DFT results

- cubic perovskite CsHgF3 (Pm-3m): DFT (PBE) net magnetization 0.00 μB per atom
- K4PdP2S8 (P-1): hybrid DFT (HSE06) calculated electronic band gap 2.82 eV
- In4SbP3 (P-4m2), gap: HSE06, wavelength: 589, thickness: 500: DFT (r2SCAN) calculated Kane energy parameter of the lowest vertical band-to-band transition 4.39 eV
- MnNiGe (F-43m): DFT (r2SCAN) density 7.12 g/cm^3, E_coh 4.17 eV atom⁻¹, DOS at EF 0.491 per eV per atom